First-principles data

compound & system & functional & remark & result \\
\hline
Ru/o-ZrO2/Ru stack in short circuit ((111)-oriented Pca2_1 film, (0001)-oriented metal) & 6 cation planes thick, hcp Ru strained to fit the film, abrupt single-domain model, polarization counted from cubic fluorite, with 1/2 F added for each outermost cation at its top interface & PBEsol with a finer k-mesh on r2SCAN+rVV10 geometries & not checked against measurements & energy difference between the polarities (polarized up minus down) -0.25 J/m² \\
shorted Hf0.5Zr0.5O2-based FeCAP (Pca21 phase, (111) orientation) with Rh(111) electrodes & 6 cation planes thick, ordered alloy, fcc Rh strained to fit the film, abrupt single-domain model, polarization counted from cubic fluorite, with 1/2 F added for each outermost cation at its top interface & r2SCAN+rVV10 & not checked against measurements & energy difference between the polarities (polarized up minus down) -0.27 J/m²; voltage on the top electrode that makes both polarities equally stable (to first order) 0.37 V \\
(001)-oriented polar orthorhombic ZrO2 (space group Pca2_1) between short-circuited titanium-terminated TiN(111) electrodes & 8 cation planes thick, rock-salt TiN strained to fit the film, abrupt single-domain model, polarization counted from cubic fluorite, with 1/2 O removed and 1/2 N added for each outermost cation at its top interface & spin-polarized r2SCAN+rVV10 on geometries relaxed without spin & not checked against measurements & energy difference between the polarities (polarized up minus down) -0.20 J/m² \\
Mo/o-Hf0.5Zr0.5O2/Mo stack in short circuit ((001)-oriented Pca2_1 film, (110)-oriented metal) & 8 cation planes thick, ordered alloy, bcc Mo strained to fit the film, abrupt single-domain model, polarization relative to cubic fluorite, Ti replacing the metal in the top electrode's first plane & RPBE on r2SCAN+rVV10 geometries & not checked against measurements & energy difference between the polarities (polarized up minus down) 0.69 J/m² \\